crystal & space group & case & method & remark & result \\
\hline
gaseous Hf(MeCp)(NMe2)2 & - & name: bis(dimethylamido)(methylcyclopentadienyl)hafnium & r²SCAN-D4//ωB97X-D3(BJ) & not checked against measurements & ionisation energy (vertical) 5.48 eV; AIE 5.20 eV \\
interstitially incorporated W in amorphous Pd78Cu6Si16 & - & inserted into the largest voids, then relaxed, average over sites & r²SCAN & not checked against measurements; a learned potential made the glass & heat of solution relative to bulk W 1.26 eV; saddle-point solution energy of the lowest-barrier hop vs. bulk W 2.17 eV \\
elementary step SiH2SiH2_ad → 2 SiH2_ad on Si-terminated CoSi2(111) & - & - & r²SCAN+rVV10//rev-vdW-DF2 & not checked against measurements; a bond is so stretched that an adsorbate may be little more than its pieces & Δ_rE for separately adsorbed species -0.10 eV \\
free-standing (001) slab of polar orthorhombic (Pca21) ZrO2 with 6 cation layers & - & polar axis c, 1×2 cell, with 2 × (OH⁻ added on the positive face and H⁺ added on the negative face), doped with 1 Si for Zr per 53 Å² cell, dopants in the middle layers & r²SCAN+rVV10 & not checked against measurements; sensitive to the arrangement of H; the k-mesh can miss a band edge & ionization energy at the positive polar face 6.96 eV; ionization energy of the negative polar surface 5.09 eV; depth of the conduction band minimum below the vacuum level of the positive polar face 3.67 eV; depth of the conduction band minimum below the vacuum level of the negative polar face 1.80 eV; theoretical energy gap (counting any surface states) 3.3 eV \\
amorphous InGaZnO4 (quenching rate = 3 K/ps) with one O atom replaced by F & - & replacing O that had bonds to Ga (1.85 Å), Zn (1.97 and 2.14 Å) and In (2.21 Å), n-type limit (E_F at CBM), ½F2 and ½O2 reservoirs & HSE06 & a learned potential made the glass; not checked against measurements; one site in one model & energy required to form the defect in charge state +1 -0.65 eV \\
RuAl (ruthenium aluminide) & Pm-3m, No. 221 & free-standing 1.04 nm thick (100) film, conduction along [010] at 300 K, ordered array of 5.6 hydrogen adatoms per nm² on the upper face of 7 atomic layers ending in aluminum on both sides & RPBE on rescaled r²SCAN geometries & not checked against measurements & ballistic conductance per unit width at E − E_F = -0.2 eV 11.9 G₀/nm; ballistic conductance per unit width at E − E_F = -0.1 eV 11.8 G₀/nm; ballistic conductance per unit width at E − E_F = +0.1 eV 8.61 G₀/nm; ballistic conductance per unit width at E − E_F = +0.2 eV 7.60 G₀/nm \\
Ge & Fd-3m & ordered alloy with B on 1 of 16 Ge sites, neutral Ge15B cell of symmetry F-43m, in tension along [111], other stresses relaxed & r²SCAN & - & strain energy at 1% tensile strain 1.0 meV/atom; strain energy at 2.5% tensile strain 6.1 meV/atom; strain energy at 5% tensile strain 23.4 meV/atom; strain energy at 7.5% tensile strain 50.8 meV/atom; strain energy at 10% tensile strain 86.8 meV/atom; strain energy at 12.5% tensile strain 129.2 meV/atom \\
AlH(N(CH3)3)* → Al(N(CH3)3)* + H* on Pt(111) & - & - & harmonic transition-state theory on optB88-vdW//rev-vdW-DF2 & the same calculation in rev-vdW-DF2 missed its lab check on barriers; a pose with a barely broken bond is lower; the saddle is mainly another motion than the bond's breaking & log₁₀ of the forward rate constant k_f (s⁻¹) at 200 °C 12.3; log₁₀ of the forward rate constant k_f (s⁻¹) at 300 °C 12.3; log₁₀ of the forward rate constant k_f (s⁻¹) at 400 °C 12.4 \\
a-Ga2O3:H_i & - & realization no. 7 of the 180-atom cell, electron chemical potential at the CBM, atomic reference ½H2 & DD-PBE0 & a learned potential made the glass; not checked against measurements & formation energy E^f[X^q] of the lowest-energy site, q = +1 0.24 eV; lowest formation energy over sites at charge -1, considering only hydride configurations at -1 -0.21 eV \\
reaction Pt(MeCp)(CH3)3* + H* → Pt(CH3)3* + MeCpH* on Si-terminated PtSi(011) (axes b < a < c) & - & MeCpH: 1-methylcyclopentadiene & harmonic transition-state theory on RPBE//rev-vdW-DF2 & the saddle is only one stage's, and another may be higher; a much lower path may exist; DFT didn't follow the whole path & log₁₀(k_1/s⁻¹), forward step, per site with θ = 1 for each adsorbed reactant, T = 200 °C -5.4; log₁₀(k_1/s⁻¹), forward step, per site with θ = 1 for each adsorbed reactant, T = 300 °C -2.5; log₁₀(k_1/s⁻¹), forward step, per site with θ = 1 for each adsorbed reactant, T = 400 °C -0.4; lg(k_rev/s⁻¹) at 300 °C, site-normalised, unit coverages -15.6 \\
CH3CH(CH3)CH3 adsorbate on Ru(10-15) & - & - & detailed balance with unit sticking on r²SCAN+rVV10//rev-vdW-DF2 & the same calculation in rev-vdW-DF2 missed its lab check on binding energies & base-10 logarithm of the desorption rate constant in s⁻¹ at 200 °C 5.5; base-10 logarithm of the desorption rate constant in s⁻¹ at 300 °C 7.3; base-10 logarithm of the desorption rate constant in s⁻¹ at 400 °C 8.6 \\
NiAl (CsCl prototype), Σ3 (112)[1-10] symmetric tilt grain boundary, Mg on Al site & - & preferred segregation site, areal solute density 1/0.80 nm⁻² & r²SCAN & - & minimum Mg-Ni distance from the solute 2.51 Å; minimum Mg-Al distance from the solute 2.62 Å; Bader charge of the Mg solute 1.58 e; Voronoi volume of the Mg solute 12.9 Å3 \\
gaseous ZrCl4 & - & p = 10 Pa, p(N2) = 100 Pa & unimolecular rate theory on PBE0-D3(BJ) & the same calculation in ωB97M-V missed its lab check on main-group rates & log10 of the upper limit to the total single-step unimolecular decomposition rate in s⁻¹ at 100 °C -48.9; log10 of the upper limit to the total single-step unimolecular decomposition rate in s⁻¹ at 200 °C -35.0; log10 of the upper limit to the total single-step unimolecular decomposition rate in s⁻¹ at 300 °C -26.1; log10 of the upper limit to the total single-step unimolecular decomposition rate in s⁻¹ at 400 °C -19.9 \\
β-silicon nitride & - & Si vacancy defect, charge -1, spin 1/2, about C1 symmetry, nucleus: N with 3 Si at 1.74 to 1.75 Å, 2.59 Å from the atom with the most spin & HSE06 & - & a_iso(¹⁴N) 11.5 MHz; dipolar hyperfine coupling T of ¹⁴N (A∥ = A_iso + 2T) 5.26 MHz; ¹⁴N quadrupole coupling constant e²qQ/h -1.93 MHz; quadrupole asymmetry parameter 0.19; site spin magnetisation (Voronoi-cell integration) 0.092 electrons; site-projected net spin of s character (PAW sphere) 0.005 electrons \\
4H-silicon carbide & P63mc, No. 186 & substitutional Pt on the Si site, energetically preferred configuration in each charge state & HSE06 & the spin is unsure; not checked against measurements & ε(+1/0) − E_VBM at ΔV/V = -1.5% (hydrostatic) 1.212 eV; ε(+1/0) − E_VBM at ΔV/V = +1.5% (hydrostatic) 1.180 eV; (+1/0) charge transition level above the VBM at -2% biaxial strain in the (001) plane 1.224 eV; (+1/0) charge transition level above the VBM at +2% biaxial strain in the (001) plane 0.946 eV; CTL (+1/0) from the valence band edge at -1% strain, [100] uniaxial loading, most favourable orientation 1.113 eV; CTL (+1/0) from the valence band edge at +1% strain, [100] uniaxial loading, most favourable orientation 1.093 eV \\
Si3H8(a) → SiH3SiHSiH3(a) + H(a) on the (110) face of CsCl-prototype RuSi terminated by both Ru and Si & - & - & harmonic transition-state theory on r²SCAN+rVV10//rev-vdW-DF2 & the same calculation in rev-vdW-DF2 missed its lab check on barriers; an adsorbate has partly split; the surface itself rearranges; it probably has a faster way to split & log₁₀ of the forward rate constant k_f (s⁻¹) at 200 °C 5.3; log₁₀ of the forward rate constant k_f (s⁻¹) at 300 °C 6.5; log₁₀ of the forward rate constant k_f (s⁻¹) at 400 °C 7.4 \\
monoclinic zirconia & P21/c, No. 14 & substitutional H on the O site, threefold-coordinated O site, +1 charge state, free-carrier scattering neglected, defect concentration 1×10²⁰ cm⁻³, directionally averaged & HSE06 (partly with r²SCAN force constants) + T-matrix and Boltzmann transport & the same calculation in r2SCAN missed its lab check on dopants that give free carriers; the defect's scattering is probably a little low; the host's anharmonic force constants fit less well than usual & κ_lat at 300 K with boundary scattering (L = 20 nm) 4.91 W/mK; κ_lat at 300 K with boundary scattering (L = 100 nm) 7.28 W/mK; κ_lat at 300 K with boundary scattering (L = 1000 nm) 9.69 W/mK \\
Hf0.5Zr0.5O2 (polar orthorhombic, Pca2_1) co-doped with La on 12.5% and Si on 6.25% of cation sites, with charge-compensating vacancies on 3.12% of the O sublattice & - & fully relaxed Hf13Zr13La4Si2O62 supercell, one special quasi-random structure & r²SCAN+rVV10 & - & effective coordination number of Si 4.3; mean bond length around Si 1.690 Å; effective coordination number of O 2.9; mean bond length around O 2.078 Å \\
AlN(10-10) with each surface Al terminated by one F and each surface N by one H & - & etch step *AlF + *NH + HF(g) → *AlF-F + *NH-H (HF splitting its H-F bond over AlF and NH), 0.93 nm² supercell & RPBE//r²SCAN+rVV10 & not checked against measurements & activation barrier relative to the adsorbed reactants 1.91 eV; energy of the transition state with respect to the infinitely separated reactants 1.76 eV; reverse activation energy 0.25 eV \\
initially bare Al(111), after adsorbing 10.9 O per nm² & - & reaction H2O(g) → O(surface) + H2(g), 0.83 nm² cell & RPBE//r²SCAN+rVV10 & r2SCAN+rVV10 missed its lab check & mean differential reaction energy over the range from zero to this coverage -1.82 eV \\
Ni & Fm-3m & He trapped at a vacancy, ferromagnetic & RPBE & not checked against measurements & log10 of the vacancy-to-host-atom ratio at which half of the helium is trapped at 100 °C -36.4; log10 of the vacancy-to-host-atom ratio at which half of the helium is trapped at 400 °C -20.0; log10 of the vacancy-to-host-atom ratio at which half of the helium is trapped at 800 °C -12.4 \\
non-crystalline In–Ga–Zn oxide with [In]:[Ga]:[Zn] = 1:4:1 & - & O atom (bonded to 2 Ga and 1 Zn at 1.84 to 1.91 Å), melt-quench model no. 1, without defects & r²SCAN with semicore states & such values missed their lab check; a learned potential made the glass & ¹⁷O quadrupolar coupling constant C_Q 5.12 MHz \\
gas-phase reaction Al(CH3CH(CH3)O)(CH3)2 + Si(NH2)(OSiH3)3 → Al(NHSi(OSiH3)3)(CH3)2 + CH3CH(CH3)OH & - & second reactant: a molecular model of an amino group on oxide; surface modeled: silicon oxynitride & ωB97M-V//ωB97X-D3(BJ) & not checked against measurements; the pair has a much lower bound form, so the molecule may stay on the site instead; the new group bends back onto the metal, which a surface may not allow & molar reaction enthalpy Δ_rH at T = 298 K 27.0 kJ/mol; ΔG_rxn (100 °C, 1 bar) 44.4 kJ/mol; ΔG_rxn (200 °C, 1 bar) 48.0 kJ/mol; ΔG_rxn (300 °C, 1 bar) 51.4 kJ/mol; ΔG_rxn (400 °C, 1 bar) 54.7 kJ/mol \\
an isolated pair of neutral P and Te atoms & - & lowest electronic state found, the interaction energy over the bare nuclei's repulsion & scalar-relativistic r²SCAN & not checked against measurements & screening function at r = 1.2 Å 0.00658; screening function at r = 1.3 Å 0.00476; screening function at r = 1.4 Å 0.00331; screening function at r = 1.5 Å 0.00217; screening function at r = 1.6 Å 0.00129; screening function at r = 1.8 Å 0.000154 \\